Calculated properties

BiAuO2 (space group P-1) | r²SCANh | formation enthalpy: -0.74 eV/atom
SrBe4SnO7 (space group P6_3mc, no. 186), neutral Vac_{O}, oxygen-rich environment | r²SCAN+rVV10 | ΔE_f: 5.86 eV
CsNi2Cu2As2 (space group R-3m, no. 166) | DFT (r2SCAN) | cell volume per atom: 18.6 Å3/atom
NaTiTa2N4 (space group R-3m) | DFT (r2SCAN) | calculated density: 9.26 g/cm3 | E_hull (compound itself excluded from the hull): 78 meV atom⁻¹ | cohesion energy: 6.41 eV/atom | DOS at the Fermi level: 0.38 per eV per atom
delafossite CuTaN2 (space group R-3m) | DFT (r2SCAN) | shear modulus: 67.1 GPa | Young modulus: 183 GPa
lanthanum gadolinium oxide (space group Pnma, no. 62), (1 0 0)-oriented surface | DFT (r2SCAN) | valence band maximum below the vacuum level: 5.17 eV
Ba3Si4Te (space group I4/mcm) | DFT (r2SCAN) | net spin moment: 0.00 μB per atom
CsLi4AlAs2S (space group Ibam, no. 72) | r²SCAN+rVV10 | net spin moment: 0.00 μB per atom
CoNiZnGa5 (space group Pmn2_1, no. 31) | hybrid DFT (HSE06) | calculated band gap: 0.00 eV
ordered AlSb0.5As0.5 (space group C2, no. 5) | G0W0@r²SCAN (with r²SCAN's spin-orbit coupling added) | calculated G0W0+SOC direct band gap: 1.92 eV | calculated energy of the minimum direct gap above E_g in G₀W₀ with SO coupling: 0.02 eV
IrZn16Ge8Si8As31 (space group P1, no. 1) | r²SCANh | calculated band gap: 1.39 eV
Hg2Mo3IBr7 (space group P-1, no. 2) | r²SCAN+rVV10 | calculated density: 5.94 g/cm3 | cohesion energy: 3.03 eV/atom